Simulation summary

According to PBEsol on HSE06 geometries, a Sc$_{In}$ center in bixbyite In$_{2}$O$_{3}$ (charge +1, spin 1/2, on the In site with 6 O at a mean 2.19 Å, about C1 symmetry, nucleus: In with 6 O at 2.14 to 2.35 Å, 2.35 Å from the atom with the most spin, mean of 2 alike) (remark: the isotropic part lacks core polarization) has an A$_{iso}$(¹¹⁵In) of -49.3 MHz and an anisotropic ¹¹⁵In hyperfine interaction constant b (A∥ = a + 2b) of 1.39 MHz.
According to PBEsol on HSE06 geometries, Se on O's site in InGaZnO4 [P2/m] (Ga and Zn ordered in rows, charge +1, spin 1/2, on the O site with 2 Ga and 2 Zn at a mean 2.03 Å, about Cs symmetry, nucleus: In with 6 O at 2.13 to 2.25 Å, 4.65 Å from the atom with the most spin, mean of 2 alike) (remark: this charge is never the stable one; the isotropic part lacks core polarization) has an A$_{iso}$(¹¹⁵In) of -15.2 MHz and an anisotropic ¹¹⁵In hyperfine interaction constant b (A∥ = a + 2b) of 0.96 MHz.